C in hcp Ru at the symmetric tilt grain boundary with boundary plane (11-21) and rotation axis [1-100], 1 solute atom per 0.84 nm² by r2SCAN (remark: not checked against measurements; the host has moments that may be an artifact) → free-surface segregation energy from an interstitial site in bulk Ru (negative if bound) (solute left where the cleavage finds it) -1.64 eV